Compound, Functional, Remark, Result
a single Mo adatom on one layer of pseudomorphic Cu on Rh(111), GGA-PBEsol, "the adatom is metastable, as it's lower once it enters or rearranges the surface; it's partly embedded in the top layer; the added element's arrangement is assumed", "nearest Rh neighbor distance at the minimum-energy binding site 2.21 Å; adsorption height at the most stable site, measured from the clean surface's topmost atom 0.08 Å; net Bader charge at the lowest-energy adsorption site 0.70 e; adatom local spin magnetic moment, magnitude, by Hirshfeld analysis at the energetically most favorable site 0.00 μ_B"
a single Ru adatom on one layer of pseudomorphic Rh on Cu(111), GGA-PBEsol, functionals disagree on its spin; the added element's arrangement is assumed, "shortest distance to an Rh atom at the transition state of the lowest-barrier hop 2.36 Å; elevation above the unadsorbed surface's outermost atom at the activated state of the easiest hop 1.94 Å; q_Bader(TS), lowest-barrier hop 0.23 e; adatom local spin magnetic moment, magnitude, by Hirshfeld analysis at the saddle of the minimum-barrier hop 1.04 μ_B"
a single Ir adatom on one layer of pseudomorphic Rh on Ir(111), r2SCAN+rVV10, the program warned about an electronic state; the added element's arrangement is assumed, "nearest Rh neighbor distance at the minimum-energy binding site 2.44 Å; adsorption height at the most stable site, measured from the clean surface's topmost atom 1.83 Å; net Bader charge at the lowest-energy adsorption site -0.14 e; adatom local spin magnetic moment, magnitude, by Hirshfeld analysis at the energetically most favorable site 1.57 μ_B"
isolated Cu adatom on a pseudomorphic Rh monolayer on Ru(0001), r2SCAN+rVV10, the added element's arrangement is assumed, "nearest Rh neighbor distance at the minimum-energy binding site 2.49 Å; adsorption height at the most stable site, measured from the clean surface's topmost atom 1.91 Å; net Bader charge at the lowest-energy adsorption site 0.16 e; adatom local spin magnetic moment, magnitude, by Hirshfeld analysis at the energetically most favorable site 0.00 μ_B; E_hcp − E_fcc -0.008 eV"